DFT results

ScGaO₃ (C2/c) | SevenNet-l3i5 (machine-learned potential) | volume 12 Å³/atom